Relaxed structures from a DFT study of Cd on Zn's site at the Te core of the 30° Shockley partial in ZnTe (F-43m)

They can include metastable forms and reference structures, such as a clean host or a free molecule. Learned potentials proposed many of the starting structures, and made any amorphous part.

The defect in the dipole's cell (CdTe288Zn287), relaxed in r2SCAN:
576
Lattice="23.1802 -21.2111 1.0321 21.8721 21.2111 -1.1864 0 0 17.2967" pbc="T T T"
Te 11.885 10.131 -0.561
Zn 29.391 11.078 -0.53
Te 29.391 13.698 -0.495
Te 16.931 6.586 -0.385
Zn 26.928 7.533 -0.41
Te 19.41 10.126 -0.38
Te 26.909 10.165 -0.432
Zn 14.391 10.997 -0.449
Zn 21.906 11.018 -0.377
Te 14.414 13.665 -0.443
Te 21.918 13.665 -0.355
Zn 16.927 14.535 -0.367
Zn 24.417 14.565 -0.387
Zn 24.52 3.983 -0.261
Te 24.456 6.623 -0.346
Zn 19.424 7.473 -0.348
Te 24.452 17.205 -0.314
Zn 19.5 18.091 -0.268
Te 22.056 3.081 -0.235
Zn 22.236 0.439 -0.063
Zn 29.673 0.509 -0.065
Te 19.774 -0.453 -0.043
Te 27.245 -0.451 -0.047
Zn 14.732 0.341 0.004
Te 24.943 -3.976 0.126
Zn 19.902 -3.095 0.112
Te 17.43 -3.982 0.173
Zn 27.433 -3.104 0.157
Te 30.054 -7.489 0.292
Te 32.579 -3.914 0.282
Te 15.011 -7.514 0.352
Zn 32.563 -6.611 0.379
Zn 12.474 -3.08 0.351
Zn 10.015 -6.621 0.585
Te 9.999 -4.018 0.638
Zn 35.118 -3.14 0.649
Te 40.16 -4.017 0.74
Zn 5.084 -3.101 0.811
Te 5.169 -0.458 0.938
Te 42.811 -0.462 0.898
Te 35.357 -0.449 0.94
Zn 2.727 0.452 1.03
Zn 40.354 0.452 0.953
Te 40.544 3.095 1.174
Zn 5.473 3.97 1.292
Zn 35.688 4.105 1.328
Te 35.676 6.713 1.401
Zn 33.168 0.737 1.542
Zn 8.097 7.492 1.501
Te 33.179 3.295 1.596
Zn 30.654 7.594 1.608
Te 30.651 10.209 1.617
Te 10.786 2.928 1.712
Te 13.16 6.577 1.679
Te 28.195 6.654 1.747
Te 15.651 10.122 1.724
Zn 25.654 11.045 1.738
Zn 28.154 14.583 1.685
Zn 13.233 3.905 1.758
Zn 28.228 4.026 1.824
Te 20.702 6.608 1.825
Zn 15.658 7.457 1.763
Zn 23.187 7.501 1.813
Te 23.164 10.144 1.784
Zn 18.152 11.001 1.778
Te 18.172 13.658 1.796
Te 25.659 13.681 1.765
Zn 20.677 14.547 1.813
Te 18.293 3.072 1.887
Te 25.787 3.089 1.911
Zn 20.77 3.96 1.909
Te 20.724 17.197 1.885
Zn 23.232 18.104 1.863
Zn 11.222 0.264 2.034
Te 23.511 -0.451 2.114
Te 30.971 -0.437 2.125
Zn 18.503 0.43 2.105
Zn 25.97 0.452 2.093
Te 16.055 -0.473 2.172
Te 26.119 -18.108 2.292
Zn 21.18 -17.21 2.307
Te 21.178 -3.977 2.282
Te 28.734 -3.967 2.345
Zn 16.169 -3.107 2.34
Zn 23.659 -3.097 2.271
Te 21.25 -14.566 2.386
Te 28.751 -14.578 2.405
Zn 23.759 -13.682 2.371
Te 23.776 -11.03 2.397
Zn 26.282 -10.158 2.419
Zn 18.785 -10.137 2.43
Te 18.754 -7.501 2.411
Te 26.271 -7.499 2.386
Zn 21.242 -6.621 2.365
Zn 28.774 -6.637 2.44
Zn 31.24 -3.117 2.393
Zn 16.309 -13.643 2.473
Te 16.291 -11.018 2.509
Te 31.294 -11.047 2.52
Zn 13.757 -6.644 2.528
Te 13.718 -4.029 2.482
Zn 33.808 -10.193 2.618
Te 33.821 -7.507 2.565
Zn 11.28 -10.137 2.675
Te 11.267 -7.522 2.718
Zn 36.341 -6.672 2.746
Te 36.39 -3.997 2.814
Zn 8.807 -3.102 2.848
Te 6.304 -4.002 2.947
Zn 38.927 -3.13 2.907
Te 8.867 -0.48 3.08
Te 39.086 -0.466 3.099
Zn 6.445 0.476 3.082
Zn 36.659 0.508 3.126
Zn 44.063 0.452 3.076
Te 1.467 -0.453 3.176
Te 6.78 3.108 3.434
Zn 39.35 4.017 3.351
Te 36.844 3.128 3.462
Zn 34.428 7.587 3.585
Zn 9.372 3.921 3.691
Te 9.353 6.59 3.675
Zn 31.885 4.137 3.777
Te 31.924 6.739 3.754
Zn 11.875 7.434 3.822
Te 11.88 10.12 3.767
Zn 29.392 11.076 3.795
Te 29.391 13.696 3.832
Te 16.939 6.596 3.944
Zn 26.928 7.532 3.913
Te 19.413 10.132 3.945
Te 26.909 10.164 3.892
Zn 14.386 10.99 3.878
Zn 21.909 11.022 3.948
Te 14.412 13.66 3.883
Zn 24.419 14.569 3.937
Te 14.541 3.048 3.97
Te 29.49 3.127 3.992
Zn 17.02 3.941 4.041
Te 24.456 6.623 3.977
Zn 19.43 7.48 3.98
Te 21.92 13.669 3.969
Zn 16.925 14.532 3.959
Te 24.457 17.21 4.007
Te 22.055 3.081 4.087
Zn 24.52 3.983 4.062
Zn 19.499 18.089 4.058
Te 19.784 -0.455 4.278
Te 27.243 -0.45 4.277
Zn 14.803 0.418 4.329
Zn 22.243 0.441 4.26
Zn 29.672 0.509 4.259
Te 24.941 -3.975 4.45
Zn 19.91 -3.097 4.436
Te 12.37 -0.511 4.352
Te 22.387 -18.111 4.464
Zn 24.904 -17.215 4.461
Te 24.993 -14.563 4.532
Te 22.504 -7.5 4.532
Zn 24.999 -6.628 4.537
Te 17.441 -3.99 4.5
Zn 27.431 -3.102 4.48
Te 17.52 -14.559 4.62
Zn 20.022 -13.671 4.557
Zn 27.516 -13.697 4.569
Te 20.027 -11.029 4.587
Te 27.536 -11.033 4.589
Zn 22.525 -10.148 4.558
Te 30.054 -7.494 4.621
Zn 17.496 -6.624 4.577
Te 32.579 -3.916 4.607
Zn 12.463 -3.121 4.643
Zn 30.05 -10.171 4.675
Zn 15.04 -10.144 4.684
Te 15.016 -7.522 4.679
Zn 32.562 -6.613 4.703
Te 12.539 -11.008 4.818
Zn 10.021 -6.644 4.906
Te 10.004 -4.035 4.98
Zn 35.117 -3.141 4.973
Te 40.159 -4.019 5.065
Zn 5.091 -3.09 5.125
Te 42.808 -0.463 5.226
Te 5.184 -0.443 5.233
Te 35.356 -0.45 5.263
Zn 2.737 0.458 5.341
Zn 40.352 0.452 5.279
Zn 10.038 0.294 5.408
Te 40.54 3.096 5.5
Zn 5.533 3.964 5.61
Zn 35.688 4.104 5.651
Te 35.676 6.712 5.725
Te 10.592 2.956 5.841
Zn 8.114 7.445 5.846
Zn 33.167 0.737 5.864
Te 33.179 3.294 5.92
Zn 30.655 7.594 5.932
Te 30.653 10.209 5.941
Te 13.128 6.518 6.005
Te 15.639 10.1 6.049
Zn 28.145 14.58 6.01
Zn 13.14 3.813 6.069
Zn 28.228 4.026 6.148
Te 20.706 6.609 6.15
Te 28.195 6.655 6.071
Zn 15.628 7.427 6.089
Zn 23.19 7.501 6.138
Te 23.164 10.143 6.108
Zn 18.142 10.99 6.103
Zn 25.652 11.041 6.062
Te 18.168 13.65 6.12
Te 25.653 13.676 6.089
Zn 20.674 14.544 6.137
Te 18.31 3.07 6.223
Te 25.786 3.09 6.234
Zn 20.783 3.962 6.238
Te 20.726 17.196 6.209
Zn 23.237 18.105 6.185
Te 23.511 -0.451 6.44
Te 30.971 -0.438 6.448
Zn 18.516 0.426 6.424
Zn 25.969 0.453 6.418
Te 16.07 -0.469 6.494
Te 26.159 -18.105 6.603
Zn 21.174 -17.209 6.635
Te 21.18 -3.977 6.609
Zn 23.66 -3.096 6.596
Te 21.247 -14.565 6.711
Te 28.757 -14.583 6.735
Zn 23.756 -13.679 6.695
Te 23.773 -11.028 6.721
Zn 26.279 -10.156 6.742
Te 18.755 -7.502 6.738
Te 26.269 -7.497 6.709
Zn 21.242 -6.621 6.69
Te 28.733 -3.965 6.669
Zn 16.163 -3.107 6.651
Zn 31.24 -3.117 6.717
Zn 16.309 -13.645 6.798
Te 31.301 -11.08 6.847
Te 16.292 -11.021 6.835
Zn 18.786 -10.137 6.756
Zn 13.758 -6.633 6.844
Zn 28.772 -6.633 6.763
Te 13.71 -4.02 6.804
Zn 33.803 -10.197 6.943
Te 33.819 -7.511 6.889
Zn 11.281 -10.135 7
Te 11.27 -7.52 7.048
Zn 36.338 -6.675 7.07
Te 36.387 -4 7.138
Zn 8.766 -3.066 7.15
Zn 38.924 -3.132 7.231
Te 6.285 -4.01 7.268
Te 39.081 -0.467 7.424
Zn 6.474 0.389 7.404
Zn 36.656 0.508 7.45
Zn 44.072 0.452 7.396
Te 1.48 -0.45 7.493
Te 8.867 -0.514 7.546
Zn 39.346 4.017 7.675
Te 6.757 3.054 7.776
Te 36.841 3.128 7.787
Zn 34.428 7.586 7.909
Zn 9.348 3.785 7.996
Te 9.358 6.508 8.016
Zn 31.885 4.137 8.102
Te 31.925 6.738 8.079
Zn 11.859 7.42 8.14
Te 11.874 10.107 8.088
Zn 29.391 11.076 8.118
Zn 26.929 7.532 8.238
Te 26.909 10.164 8.217
Zn 14.381 10.982 8.199
Te 14.409 13.655 8.205
Te 29.392 13.695 8.153
Te 14.502 3.006 8.275
Te 29.49 3.127 8.316
Zn 16.975 3.925 8.347
Te 16.931 6.585 8.264
Te 24.456 6.623 8.302
Zn 19.424 7.472 8.301
Te 19.409 10.126 8.268
Zn 21.905 11.019 8.272
Te 21.918 13.666 8.294
Zn 16.922 14.529 8.281
Zn 24.418 14.567 8.262
Te 24.455 17.209 8.333
Te 22.061 3.08 8.414
Zn 24.524 3.983 8.388
Zn 19.497 18.088 8.379
Te 12.344 -0.555 8.504
Te 19.78 -0.455 8.607
Te 27.244 -0.45 8.601
Zn 22.24 0.439 8.586
Zn 29.672 0.51 8.583
Zn 14.74 0.338 8.654
Te 22.399 -18.11 8.781
Zn 24.922 -17.217 8.767
Te 17.434 -3.985 8.821
Te 24.942 -3.975 8.774
Zn 19.905 -3.097 8.761
Zn 27.431 -3.102 8.805
Te 17.519 -14.559 8.946
Te 24.992 -14.563 8.851
Zn 20.021 -13.67 8.882
Zn 27.511 -13.694 8.889
Te 20.027 -11.029 8.912
Te 27.535 -11.03 8.909
Zn 22.525 -10.147 8.883
Te 22.504 -7.5 8.856
Te 30.054 -7.494 8.94
Zn 17.493 -6.619 8.902
Zn 24.999 -6.628 8.861
Te 32.578 -3.917 8.931
Zn 30.049 -10.17 8.986
Zn 15.04 -10.141 9.007
Te 15.013 -7.519 8.999
Zn 32.562 -6.614 9.027
Zn 12.477 -3.083 9.002
Te 12.54 -11.009 9.142
Zn 10.019 -6.628 9.234
Te 10.004 -4.026 9.287
Zn 35.117 -3.142 9.298
Te 40.157 -4.021 9.388
Zn 5.088 -3.089 9.455
Te 42.808 -0.463 9.543
Te 35.356 -0.45 9.589
Te 5.171 -0.442 9.573
Zn 40.352 0.452 9.6
Zn 2.727 0.457 9.672
Te 40.542 3.095 9.82
Zn 5.511 3.969 9.92
Zn 35.687 4.105 9.977
Te 35.676 6.712 10.05
Zn 8.103 7.463 10.134
Zn 33.168 0.736 10.19
Te 10.692 2.968 10.201
Te 33.179 3.294 10.245
Te 13.152 6.568 10.327
Zn 30.655 7.593 10.257
Te 30.651 10.208 10.266
Zn 28.154 14.583 10.33
Zn 13.174 3.894 10.373
Te 28.195 6.654 10.396
Zn 15.652 7.45 10.412
Te 15.647 10.116 10.372
Te 23.164 10.144 10.432
Zn 18.148 10.998 10.426
Zn 25.653 11.045 10.386
Te 18.17 13.656 10.444
Te 25.658 13.681 10.412
Te 18.299 3.069 10.531
Zn 28.229 4.026 10.473
Te 20.702 6.608 10.473
Zn 23.187 7.501 10.461
Zn 20.675 14.546 10.461
Te 20.722 17.196 10.532
Zn 23.23 18.104 10.508
Zn 11.175 0.294 10.629
Te 25.788 3.09 10.56
Zn 20.774 3.96 10.557
Zn 25.97 0.453 10.742
Te 16.06 -0.476 10.821
Te 23.512 -0.451 10.764
Te 30.97 -0.438 10.773
Zn 18.506 0.427 10.753
Te 26.146 -18.104 10.926
Zn 21.176 -17.209 10.949
Te 21.179 -3.978 10.932
Zn 23.659 -3.097 10.92
Te 21.248 -14.565 11.033
Zn 23.757 -13.679 11.017
Te 23.774 -11.028 11.044
Te 26.27 -7.498 11.033
Zn 21.242 -6.621 11.015
Te 28.733 -3.966 10.992
Zn 16.173 -3.11 10.987
Zn 31.24 -3.117 11.041
Te 28.75 -14.579 11.052
Zn 16.308 -13.643 11.122
Zn 26.28 -10.156 11.065
Zn 18.785 -10.137 11.08
Te 18.754 -7.502 11.061
Zn 28.773 -6.635 11.085
Te 13.723 -4.038 11.127
Te 31.298 -11.069 11.158
Te 16.291 -11.019 11.158
Te 33.82 -7.513 11.212
Zn 13.76 -6.651 11.175
Zn 33.806 -10.2 11.264
Zn 11.281 -10.139 11.324
Te 11.268 -7.524 11.37
Zn 36.339 -6.676 11.394
Te 36.389 -4 11.462
Zn 8.807 -3.107 11.491
Te 6.303 -4.001 11.589
Zn 38.926 -3.132 11.555
Te 8.857 -0.483 11.714
Te 39.085 -0.467 11.748
Zn 6.436 0.478 11.728
Zn 44.06 0.452 11.719
Te 1.463 -0.452 11.816
Zn 36.659 0.508 11.774
Zn 39.35 4.017 11.998
Te 6.77 3.107 12.086
Te 36.844 3.128 12.11
Zn 34.428 7.587 12.235
Zn 9.363 3.922 12.26
Te 9.349 6.591 12.321
Zn 31.885 4.137 12.427
Te 31.925 6.738 12.403
Te 11.879 10.118 12.416
Zn 29.391 11.078 12.443
Zn 11.872 7.432 12.47
Te 26.909 10.165 12.54
Zn 14.385 10.988 12.526
Te 14.411 13.659 12.531
Te 29.39 13.698 12.48
Te 14.532 3.044 12.58
Te 29.491 3.127 12.642
Te 16.936 6.594 12.591
Te 24.455 6.623 12.625
Zn 19.428 7.478 12.628
Zn 26.928 7.533 12.562
Te 19.411 10.13 12.593
Zn 21.907 11.02 12.596
Te 21.918 13.666 12.617
Zn 16.924 14.531 12.607
Zn 24.417 14.566 12.585
Te 22.055 3.081 12.736
Zn 17.011 3.938 12.672
Zn 24.519 3.983 12.711
Te 24.451 17.206 12.654
Zn 19.499 18.089 12.706
Te 19.783 -0.455 12.928
Te 27.243 -0.45 12.926
Zn 22.242 0.44 12.909
Zn 29.672 0.509 12.908
Te 12.363 -0.521 12.952
Zn 14.79 0.416 12.97
Te 22.385 -18.111 13.101
Zn 24.901 -17.213 13.084
Te 24.941 -3.975 13.099
Zn 19.909 -3.097 13.086
Zn 27.431 -3.102 13.129
Te 24.993 -14.561 13.175
Zn 20.022 -13.671 13.205
Zn 27.514 -13.694 13.214
Te 20.027 -11.029 13.236
Te 27.536 -11.031 13.233
Zn 22.525 -10.148 13.207
Te 22.504 -7.5 13.181
Zn 17.496 -6.623 13.227
Zn 24.999 -6.628 13.185
Te 17.441 -3.99 13.15
Te 17.52 -14.559 13.269
Zn 30.05 -10.172 13.308
Zn 15.04 -10.144 13.334
Te 15.016 -7.523 13.329
Te 30.055 -7.495 13.263
Zn 32.562 -6.613 13.349
Te 32.579 -3.916 13.254
Zn 12.462 -3.123 13.278
Te 12.539 -11.008 13.468
Zn 10.02 -6.64 13.555
Te 10.002 -4.03 13.629
Zn 35.118 -3.141 13.621
Te 40.159 -4.02 13.713
Zn 5.084 -3.101 13.768
Te 5.166 -0.456 13.867
Te 42.81 -0.463 13.873
Te 35.357 -0.449 13.912
Zn 40.353 0.452 13.927
Zn 10.043 0.279 14.028
Zn 2.724 0.456 13.984
Te 40.543 3.095 14.146
Zn 5.485 3.974 14.232
Zn 35.689 4.104 14.3
Te 10.647 2.922 14.351
Te 35.677 6.712 14.374
Zn 33.168 0.737 14.514
Zn 8.107 7.472 14.48
Te 33.18 3.294 14.569
Zn 30.654 7.595 14.581
Te 30.652 10.211 14.59
Zn 13.165 3.812 14.692
Te 13.127 6.518 14.653
Te 28.194 6.655 14.72
Zn 15.627 7.427 14.737
Te 15.64 10.101 14.697
Zn 25.652 11.042 14.711
Te 25.653 13.677 14.736
Zn 28.145 14.584 14.658
Zn 28.227 4.026 14.797
Te 20.705 6.608 14.797
Zn 23.188 7.5 14.785
Te 23.164 10.142 14.756
Zn 18.143 10.99 14.751
Te 18.169 13.651 14.768
Zn 20.675 14.544 14.785
Zn 23.237 18.104 14.834
Te 18.301 3.071 14.863
Te 25.786 3.09 14.883
Zn 20.776 3.961 14.884
Te 20.726 17.196 14.857
Te 16.059 -0.465 15.138
Te 23.51 -0.451 15.09
Te 30.971 -0.438 15.097
Zn 18.508 0.428 15.07
Zn 25.969 0.453 15.067
Te 26.126 -18.105 15.236
Zn 23.66 -3.097 15.246
Zn 21.177 -17.21 15.278
Zn 23.757 -13.681 15.342
Zn 21.242 -6.62 15.34
Te 21.179 -3.977 15.259
Te 28.734 -3.966 15.316
Zn 16.158 -3.104 15.298
Te 21.248 -14.565 15.358
Te 28.754 -14.577 15.38
Zn 16.31 -13.644 15.447
Te 23.775 -11.029 15.368
Zn 26.281 -10.156 15.389
Zn 18.786 -10.137 15.405
Te 18.755 -7.501 15.388
Te 26.27 -7.498 15.357
Zn 28.773 -6.635 15.408
Te 13.705 -4.015 15.448
Zn 31.241 -3.117 15.365
Te 31.297 -11.059 15.487
Te 16.292 -11.02 15.485
Te 33.82 -7.505 15.536
Zn 13.756 -6.629 15.492
Zn 33.805 -10.189 15.588
Zn 11.28 -10.132 15.648
Te 11.268 -7.517 15.697
Zn 36.34 -6.671 15.718
Te 36.389 -3.997 15.786
Zn 8.766 -3.048 15.8
Te 6.285 -4.005 15.915
Zn 38.926 -3.13 15.879
Zn 6.44 0.357 16.043
Zn 44.073 0.451 16.045
Te 1.48 -0.452 16.143
Te 39.084 -0.466 16.072
Zn 36.658 0.508 16.098
Te 8.858 -0.489 16.177
Zn 39.351 4.017 16.324
Te 6.61 3.016 16.41
Te 36.844 3.128 16.435
Zn 34.428 7.588 16.557
Cd 9.348 3.729 16.685
Te 9.361 6.616 16.666
Te 31.925 6.739 16.727
Zn 31.885 4.137 16.75
Zn 11.877 7.451 16.787
Te 14.5 3.01 16.921
Te 29.49 3.127 16.965
Zn 16.974 3.925 16.992
Te 12.333 -0.55 17.163
Te 22.393 -18.111 17.429
Zn 24.914 -17.218 17.417
Te 24.993 -14.565 17.5
Zn 20.023 -13.672 17.53
Zn 27.511 -13.693 17.538
Zn 22.527 -10.149 17.531
Te 22.505 -7.501 17.505
Zn 17.491 -6.616 17.55
Zn 25 -6.629 17.509
Te 17.521 -14.56 17.594
Te 20.029 -11.03 17.56
Te 27.536 -11.03 17.558
Zn 30.048 -10.164 17.634
Zn 15.039 -10.137 17.656
Te 12.54 -11.007 17.79
